{"formula": "Y7O6F9", "sg": "Pc", "xc": "r2SCAN", "formation energy [eV/atom]": -4.26}
{"formula": "B1 Gd2 Si1", "sg": "Amm2", "xc": "r2SCAN", "formation energy [eV/atom]": -0.56}